Simulation summary

formula, symmetry, system, functional, remark, result, experimental value
(100) copper surface, Fm-3m, unreconstructed, RPBE on rescaled PBEsol geometries, not checked against measurements, work function 4.3 eV, "work function = 4.5 eV (single crystal, (100) face)"
baddeleyite-type hafnium(IV) oxide, -, "B interstitial defect (B_i), net spin 1 μB at charge -2 and 0 μB at charge -3, in a metastable form at charge -3", r2SCAN + one-dimensional multiphonon theory with HSE06 coupling, "one charge is never the lowest (negative U); such values missed their lab check badly, and real capture can be far faster", "electron-capture cross section of the -2 charge state at 300 K, direct multiphonon process 1e-19 cm²", -
β-Si3N4(0001) with surface densities of 6.0 nm⁻² for NH2 and 6.0 nm⁻² for NH, -, "band of the rock of NH2 bonded to Si (3 modes per cell) at the reacting site after the step N-H* + Hf(MeCp)2Me(OMe) → N-Hf(MeCp)2(OMe)* + CH4, 1.5 nm² cell", DFT (PBEsol), not checked against measurements; the product may have lower forms, absolute IR intensity A per cell (E-field perpendicular to the surface) 10 km/mol, -
non-crystalline InGaZnO4 formed by cooling at 3 kelvin per picosecond, -, "O vacancy (charge +1; the missing O was bonded to 3 Ga; nearest metals Ga at 1.9 Å, Ga at 1.9 Å, Ga at 2.2 Å, Ga at 2.9 Å and Zn at 3.4 Å)", DFT (r2SCAN), not checked against measurements; a learned potential made the glass; this form is never the stable one in HSE06, "standard deviation σ of the entire In, Ga and H hyperfine pattern in ESR 55.1 mT; rms width of the whole ESR spectrum from In, Ga and H hyperfine coupling with the dominant nucleus omitted 10.5 mT; normalized participation ratio of the spin density (~170-atom cell) 0.048", -
bare Mo(110) slab, -, "tetraisopropoxohafnium adsorbed, 1.54 nm² cell", r2SCAN+rVV10, -, "d(Hf_ads–Mo_surf), shortest 2.82 Å; d(O_ads–Mo_surf), shortest 2.11 Å; largest relative Hf–O bond length change (elongation) in the adsorbed molecule 11 %; Bader charge of the adsorbate -0.57 e", -
amorphous SiO2 terminated with free OH groups at 1.4 per nm², -, "etch step (*O)3Si(OH) + HF(g) → (*O)2SiF(OH) + *OH (HF breaking the Si-O back bond), at the Si that starts bonded to O at 1.62, O at 1.63, O at 1.65 and O at 1.66 Å, whose 1.66 Å bond breaks, 1.45 nm² cell", HSE06-D3(BJ)//r2SCAN+rVV10 with a ωB97M-V cluster correction, "not checked against measurements; one patch of a glass that a learned potential made; one site of one small amorphous model; the surface is metastable, as it has a lower form", pre-reaction adsorption energy (negative = favorable) -0.37 eV; ΔE_rxn from isolated reactants to product -1.93 eV, -
Ru(0001) (clean) vs. a-SiO2 (4.1 OH nm⁻²), -, "initial uptake of (1,3-cyclohexadiene)(p-cymene)ruthenium after the inhibitor bis(dimethylamino)dimethylsilane (100 Pa; a layer with a one-molecule gap in each cell wherever it stays), precursor at 10 Pa", transition-state theory on optB88-vdW//r2SCAN+rVV10 (no better than guessing on published processes), "r2SCAN+rVV10 missed its lab check on sticking probabilities; first steps on ideal surfaces, not a film's selectivity; one patch of a glass that a learned potential made; the limits are for a further step that takes 1 s or no time; the slab has a lower form; this approach missed its lab check on selectivity; uptake on Ru(0001) is rough; uptake on SiO2 is rough", lower limit of log_10[R_uptake(Ru(0001))/R_uptake(SiO2)] at 150 °C -1.1; lower limit of log_10[R_uptake(Ru(0001))/R_uptake(SiO2)] at 250 °C -0.7; lower limit of log_10[R_uptake(Ru(0001))/R_uptake(SiO2)] at 350 °C -0.4; upper limit of log10 of the uptake rate on Ru(0001) over that on SiO2 at 150 °C 13.5; upper limit of log10 of the uptake rate on Ru(0001) over that on SiO2 at 250 °C 10.5; upper limit of log10 of the uptake rate on Ru(0001) over that on SiO2 at 350 °C 11.2, -
"iPrOH adsorbed on bare Si(100), with buckled dimers (p(2×2))", -, "coverage 0.85 per nm², intact", r2SCAN+rVV10, -, "adsorption-induced deformation energy of the surface 0.18 eV; distortion energy of the adsorbate, E_dist,ads 0.14 eV; adsorbate-surface interaction energy E_int at the adsorbed geometry -1.73 eV; nonlocal vdW term of the adsorption energy -0.29 eV", -
Si at the coincidence interface of Ir(111) with two sheets of graphene, -, "one solute atom per 0.83 nm², matched at 13:16 surface cells, rotated by 13.9°, graphene strained by -0.5% and -0.5%", RPBE+D4, "not checked against measurements; an idealized interface, with no sites tried inside the graphene", "lowest segregation energy, referenced to a substitutional site in bulk Ir (negative values favour segregation) -0.84 eV", -
hafnium(IV) silicate, I41/amd, "N on the O site (N_O), charge -1, Cs symmetry, local vibrational mode: the highest of 2, mainly a stretch of Si-N", HSE06 at r2SCAN's lattice, "its lab check passed, but had no case like this; may lie within the host's longitudinal optical band", harm. freq. 1140 cm⁻¹, -
molybdenite (moly disulfide), P63/mmc, Pt on the Mo site (Pt_Mo), r2SCAN+rVV10 with HSE06 band edges, a charge may not be stable, lowest stable net charge -2 e, -
gas-phase reaction SnCl4 + HF → SnFCl3 + HCl, -, -, transition-state theory on r2SCAN-D4//PBE0-D3(BJ), not checked against measurements; the barrier from the reactants' complex may be much higher, "log10(k′/s⁻¹), with k′ the pseudo-first-order rate constant at 100 Pa co-reactant and 200 °C -1.1; log10(k′/s⁻¹), with k′ the pseudo-first-order rate constant at 100 Pa co-reactant and 300 °C -0.3; log10(k′/s⁻¹), with k′ the pseudo-first-order rate constant at 100 Pa co-reactant and 400 °C 0.3", -
gaseous Ru(CO)(NH3), -, name: ammine(carbonyl)ruthenium, ωB97M-V//ωB97X-D3(BJ), a ground state's spin is unsure, cation relaxation energy (E_relaxed − E_neutral geometry) -0.24 eV, -
gas-phase dissociative electron attachment e⁻ + TaCl4(OtBu) → TaCl4⁻ + OtBu, -, -, r2SCAN-D4//ωB97X-D3(BJ), not checked against measurements; a ground state's spin is unsure, thermodynamic threshold energy at 0 K 2.53 eV, -
"isolated Cr atom on defective free-standing ML 1T-PtSe2 (one V_Se, upper Se sublayer)", -, -, RPBE on r2SCAN+rVV10 geometries, the same calculation in r2SCAN+rVV10 missed its lab check; a lower state that displaces an atom of the sheet isn't counted, "binding energy at the most stable site, relative to the free atom (positive = bound) 2.76 eV; energy of the most strongly bound site measured from the adatom state on the pristine sheet -1.63 eV", -
wurtzite-structure AlN with 6.25% cation-site occupancy by silicon and 2.08% charge-compensating metal-site vacancies, -, "(0001) film at -2% biaxial strain, one quasi-random Al44Si3N48 cell", r2SCAN+rVV10, -, "mass density 3.364 g/cc; ω_eff,⊥ of the polar phonons (⊥ c) 700 cm⁻¹; effective polar phonon frequency (∥ c) 644 cm⁻¹", -
indium monophosphide, F-43m, "screw-oriented perfect dislocation, Burgers vector 1/2⟨110⟩, line along ⟨110⟩, core structure: shuffle set, in the middle of a six-membered ring, dipole array with cores 20 Å apart", DFT (r2SCAN), the same calculation in HSE06 missed its lab check, "HOMO position above bulk E_v, bulk bandgap 1.03 eV 0.16 eV; lowest unoccupied state above the bulk valence band maximum, for a bulk band gap of 1.03 eV 0.83 eV", -
reaction Rh(acac)(CO)2(g) + 19/2 O3(g) → Rh(s) + 3 CO2(g) + 4 CO(g) + 19/2 O2(g) + 7/2 H2O(g), -, acac: acetylacetonate, ωB97M(2) with measured sublimation enthalpies, the same calculation in ωB97M-V missed its lab check, reaction enthalpy at 298 K -35.88 eV, -
WF6(ads) on freestanding ML-WSe2, -, "coverage 0.66 per nm², intact", r2SCAN+rVV10, "not checked against measurements; the gap nearly closes, so it's sensitive to the cell and method", "E_slab+ads − E_slab − E_ads,free -0.30 eV", -
alpha-Al2O3, R-3c, "Sb on Al's site, charge -2, Sb relaxed off the site, no free-carrier scattering, 1e20 defects/cm³, averaged over directions", HSE06 (partly with r2SCAN force constants) + T-matrix and Boltzmann transport, the same calculation in r2SCAN missed its lab check on dopants that give free carriers; may not be converged in the phonon mesh; the change in the bonds probably reaches beyond the atoms calculated, LTC at 300 K with the defect modelled solely by its mass difference ΔM 28.7 W m⁻¹ K⁻¹, -
4H-carborundum, P63mc, "Fe interstitial defect (Fe_i), 4H polytype, neutral, 2 unpaired electrons", hybrid DFT (HSE06), "from a small supercell, whose images affect the defect strongly", nearest-neighbor Fe–C distance 1.85 Å; Fe–C stretching force constant for the nearest C atom 14.5 eV/Å²; interatomic distance r(Fe–C) to the 2nd through 3rd closest C atoms 2.03 Å; k_stretch(Fe–C) for the 2nd–3rd closest C atoms to Fe 12.3 eV/Å²; separation between iron and its 4th closest neighboring carbon atom 2.04 Å; k_stretch(Fe–C) for the 4th nearest C 10.6 eV/Å², -
Ni/Si-terminated NiSi(111) with one Si atom 4.9 Å below the surface replaced by Sn, -, axes b < a < c, r2SCAN+rVV10 on rescaled rev-vdW-DF2 geometries, the same calculation in rev-vdW-DF2 missed its lab check on pure metals, ΔE_sub for host + α-Sn(s) → Sn-substituted host + Si(s) 1.30 eV, -
baddeleyite (zirconium(IV) oxide), -, "native O interstitial (O_i), charge 0, on the O site with 3 Zr at 2.05 to 2.16 Å", DFT (r2SCAN), such values missed their lab check, "initial-state O 1s core-level binding energy shift relative to the pristine crystal for an atom 2.7 Å from the defect center (higher value of 2 inequivalent site types at that distance) 0.10 eV; initial-state O 1s BE shift vs. the perfect crystal (avg. of 2 atoms, 2.9 Å from defect center) 0.00 eV; initial-state ΔBE(O 1s) vs. defect-free crystal (single atom at r = 3.1 Å from defect center) 0.05 eV; initial-state ΔBE(O 1s) vs. defect-free crystal (single atom at r = 3.6 Å from defect center) -0.10 eV; initial-state ΔBE(O 1s) vs. defect-free crystal (single atom at r = 4.4 Å from defect center) 0.13 eV", -
a-TiO2 (4.1 OH/nm²), -, "reaction HfCl4 → HfCl3* + Cl*, 1.46 nm² cell, gas at 10 Pa", transition-state theory on HSE06-D3(BJ)//r2SCAN+rVV10, "r2SCAN+rVV10 missed its lab check on sticking probabilities; one patch of a glass that a learned potential made; other bonds change too; the product can fall back, so it assumes a further step that takes 1 s", "base-10 logarithm of the per-site net rate in s⁻¹ at 150 °C, assuming no competing reactions -6.7; base-10 logarithm of the per-site net rate in s⁻¹ at 250 °C, assuming no competing reactions -5.5; base-10 logarithm of the per-site net rate in s⁻¹ at 350 °C, assuming no competing reactions -4.8; base-10 logarithm of the per-site net rate in s⁻¹ at 450 °C, assuming no competing reactions -4.2", -